Calculated properties

PBE0-D3(BJ) predicts that gaseous La(dmp)3 (dmp: 3-dimethylaminopropyl) has a smallest La-C interatomic distance, central atom to ligand of 2.573 Å, a r_max(La–C), central atom to ligand of 2.579 Å, a smallest La-N interatomic distance, central atom to ligand of 2.712 Å, a r_max(La–N), central atom to ligand of 2.864 Å, a central La atomic charge from intrinsic atomic orbitals of 1.10 e and a Bader charge of the central La atom of 1.97 e.